DFT results

## aqueous [Hf(NH3)(OH)2(H2O)5]²⁺, dodecahedral, singlet
ωB97M-V/SMD//B3LYP-D4 with no outer waters results
Wiberg bond order from Hf to ammonia: 0.41
Wiberg bond order from Hf to hydroxide: 0.83
lowest Wiberg bond order from Hf to water: 0.27
highest Wiberg bond order from Hf to water: 0.34